DFT results

formula & space group & method & result \\
\hline
Zr6In2C & P4/mmm & r2SCAN & elastic stiffness constant C11 199 GPa; elastic stiffness constant C12 67.6 GPa; elastic stiffness constant C13 80.4 GPa; elastic stiffness constant C33 155 GPa; elastic stiffness constant C44 70.9 GPa; elastic stiffness constant C66 69.0 GPa \\
Li6U2ZrN6 & P-31m & HSE06 & calculated energy band gap 0.00 eV \\
CaMn(HAsO4)2·2H2O & P-1 & r²SCAN+U+rVV10 & maximum sphere-projected spin moment 4.26 Bohr magnetons \\
Co2NiAl4 & R-3m & r2SCAN & average volume per atom 12.7 Å³/atom \\